crystal & symmetry & system & functional & remark & result & observed \\
\hline
WCo3Si5 & I-4m2 & -0.8% biaxial strain in the (001) plane & HSE & - & calculated energy band gap 0.0 eV & - \\
Ca2Ir2Al & Immm & - & r²SCAN & - & volume 20 Å3/atom & - \\
CaWS4 & P2/c & - & r²SCAN & - & ΔH$_{f}$ -1.1 eV atom⁻¹ & - \\
Mg$_{2}$AgO$_{6}$Br & No. 146 & using the Mg$_{2}$AgO$_{6}$I cell parameters & HSE & - & calculated energy band gap 0.0 eV & - \\
Nb$_{2}$Mn & No. 139 & - & RPA@PBEsol & doubtful: it includes the strain energy of another functional's geometry & ΔH$_{f}$ -0.1 eV atom⁻¹ & - \\
Sc4Ir3 & R-3m & - & HSE & - & volume 19 Å3/atom & - \\
Sc2P2Se3Te3 & Pm & at 4 GPa & r²SCAN & - & volume 23 Å3/atom & - \\
ZnO & No. 160 & ε$_{biax}$ = -1% in the (10$\bar{1}$0) plane & r²SCAN & - & orientationally averaged effective hole mass (harmonic average) 0.589 m0; ΔE vs. the undeformed cell 1.315 meV atom⁻¹; average in-plane stress (tensile positive) -1.809 GPa & unstrained ZnO (wurtzite, P63mc): hole mass 0.59 m_e (single value) \\
ordered SnS$_{1.5}$Te$_{0.5}$ & No. 156 & - & r²SCAN+rVV10 & - & a-axis length 3.762 Å; c 12.39 Å; mass density 5.045 g/cc; mean nearest-neighbor separation 2.650 Å & - \\
Ca$_{2}$La$_{2}$Pd$_{2}$CuAg & No. 8 & pressurized to 0.5 GPa & rev-vdW-DF2 & - & density of states N(E) averaged over approximately E$_{F}$ ± 0.2 eV 0.685 states/eV per atom & - \\
In3Ga4Sb3As4 & R3m & at 6 GPa & r²SCAN & - & volume 26 Å3/atom & - \\
YZnIn & C2/m & - & r²SCAN & - & density of states N(E) averaged over approximately E$_{F}$ ± 0.2 eV 0.638 states/eV per atom & - \\
Au$_{2}$In$_{2}$Bi & No. 164 & - & PET-OMAD-S (machine-learned potential) & - & ΔH$_{f}$ -0.1 eV atom⁻¹ & - \\
C18H10Cl2O2S2 & P-1 & -3.6% uniaxial strain along [100], other dimensions held & r²SCAN+D3(BJ) & without LO-TO splitting & highest Γ-point phonon frequency 3217 cm-1 & - \\
FeCuGa$_{2}$ & No. 123 & - & SevenNet-0 (machine-learned potential) & - & volume 13 Å3/atom & - \\
Ba$_{4}$Cu$_{2}$Au & No. 2 & chemically ordered, C2/m & GGA-PBEsol & - & density of states N(E) averaged over approximately E$_{F}$ ± 0.4 eV 0.791 states/eV per atom & - \\